First-principles data

[r2SCAN on r2SCAN+rVV10 geometries] bare (0001)-oriented ruthenium surface, surface Ru atom (bonded to 9 Ru, and to Cl of the adsorbate; level with the adsorbate-free surface's top heavy atom; one of 3 alike) beside the adsorbed product of the step HfCl4 → HfCl3* + Cl*, adsorption density 0.99 nm⁻² (remark: the product may have lower forms): Q_Bader of Ru (ground state) = 0.07 e, Ru Bader charge (core-hole state, incl. hole charge) = -0.21 e